r2SCAN meta-GGA predicts that C_Si–F_i in 4H-SiC (at the h site of Si, total magnetic moment 0 μ_B for q = +1 and 1 μ_B for q = 0) (remark: one charge is never the lowest (negative U); such barriers missed their lab check, and real ones can be far lower) has a classical electron-capture energy barrier from the crossing of the configuration-coordinate curves, initial charge +1 of 0.15 eV, an electron capture barrier from Marcus theory (initial charge state +1) of 0.17 eV, a classical hole capture barrier at charge 0 from the configuration coordinate diagram of 0.43 eV and a Marcus barrier for hole capture in charge state 0 of 0.35 eV. HSE06 hybrid DFT predicts that a Ba_Zr center in monoclinic ZrO2 (overall spin moment 0 μB when the defect charge is 0, 1 μB when it is -1) (remark: one charge is never the lowest (negative U); from an extrapolated curve; such barriers missed their lab check, and real ones can be far lower) has a classical electron-capture energy barrier from the crossing of the configuration-coordinate curves, initial charge 0 of 0.01 eV and an electron capture barrier from Marcus theory (initial charge state 0) of 0.01 eV. r2SCAN meta-GGA predicts that F_O–V_Ga in beta-Ga2O3 (space group C2/m) (Ga site: 4-fold O coordination, mean distance 1.84 Å, O site: 3-fold Ga coordination, mean distance 1.91 Å, net moment 1 μB (q = -1) and 0 μB (q = -2), metastable geometry for q = -1) (remark: such barriers missed their lab check, and real ones can be far lower) has a classical electron-capture energy barrier from the crossing of the configuration-coordinate curves, initial charge -1 of 0.26 eV. HISS gives Ba_Hf–F_O in monoclinic HfO2 (3-fold Hf-coordinated O site, mean distance 2.08 Å, total magnetic moment 1 μB for q = 0 and 0 μB for q = -1) (remark: one charge is never the lowest (negative U); the host also self-traps holes; from an extrapolated curve; such barriers missed their lab check, and real ones can be far lower) a classical hole capture barrier at charge -1 from the configuration coordinate diagram of 0.05 eV. DD-r2SCAN predicts that an Os_In center in bixbyite In2O3 (6-fold O-coordinated In site, mean distance 2.18 Å, total magnetic moment 3 μB for q = +2 and 2 μB for q = +1) (remark: from an extrapolated curve; such barriers missed their lab check, and real ones can be far lower) has a classical electron-capture energy barrier from the crossing of the configuration-coordinate curves, initial charge +2 of 0.01 eV. DD-r2SCAN gives a Cr_Al center in AlN (overall spin moment 3 μB when the defect charge is 0, 4 μB when it is -1) (remark: such barriers missed their lab check, and real ones can be far lower) a classical electron-capture energy barrier from the crossing of the configuration-coordinate curves, initial charge 0 of 0.98 eV and an electron capture barrier from Marcus theory (initial charge state 0) of 0.87 eV. HSE06 hybrid DFT gives Li on Ga's site next to S on N's site in wurtzite GaN (space group P63mc) (net spin 2 μB at charge +1 and 1 μB at charge 0) (remark: from an extrapolated curve; such barriers missed their lab check, and real ones can be far lower) a classical electron-capture energy barrier from the crossing of the configuration-coordinate curves, initial charge +1 of 1.52 eV, an electron capture barrier from Marcus theory (initial charge state +1) of 1.96 eV, a classical hole capture barrier at charge 0 from the configuration coordinate diagram of 0.02 eV and a Marcus barrier for hole capture in charge state 0 of 0.03 eV. HISS predicts that a V_S center in zinc-blende ZnS (space group F-43m) (overall spin moment 0 μB when the defect charge is 0, 1 μB when it is -1) (remark: such barriers missed their lab check, and real ones can be far lower) has a classical electron-capture energy barrier from the crossing of the configuration-coordinate curves, initial charge 0 of 0.07 eV. r2SCAN meta-GGA predicts that C_Si–Sb_Si in Si (overall spin moment 0 μB when the defect charge is +1, 1 μB when it is 0) (remark: the pair isn't bound at some charges; from an extrapolated curve; such barriers missed their lab check, and real ones can be far lower) has a classical electron-capture energy barrier from the crossing of the configuration-coordinate curves, initial charge +1 of 0.01 eV. r2SCAN meta-GGA gives Zn_Ga–V_As in GaAs (overall spin moment 1 μB when the defect charge is -1, 0 μB when it is -2) (remark: one charge is never the lowest (negative U); one vibration describes it poorly; such barriers missed their lab check, and real ones can be far lower) a classical electron-capture energy barrier from the crossing of the configuration-coordinate curves, initial charge -1 of 0.09 eV, an electron capture barrier from Marcus theory (initial charge state -1) of 0.05 eV and a Marcus barrier for hole capture in charge state -2 of 0.13 eV.